DFT results

Within HSE06+D3(BJ), W₂HfS₂Se₂Te₂ (#156) is found to have a computed bandgap of 0.00 eV. MgGa₆Al (#123) was studied in HSEsol, where its volume per atom equals 17.3 Å³/atom.